Cr4PuSe8 (space group No. 166) / r2SCAN / formation energy -0.99 eV per atom
Na3In2CrO6 (space group No. 12) / r2SCAN+U / formation energy -2.03 eV per atom
CuCoSe4 (space group No. 14) / r2SCAN / formation energy -0.23 eV per atom
Zr5Ru (space group No. 12) / r2SCAN / formation energy -0.19 eV per atom
Ca2Ir2Cu (space group Immm) / r2SCAN / formation energy -0.41 eV per atom
ThZn3Ga (space group No. 107) / r2SCAN / formation energy -0.45 eV per atom
FrK2Ho(PO4)2 (space group No. 164) / r2SCAN / formation energy -2.81 eV per atom
VCr2 (space group No. 63) / r2SCAN / formation energy 0.03 eV per atom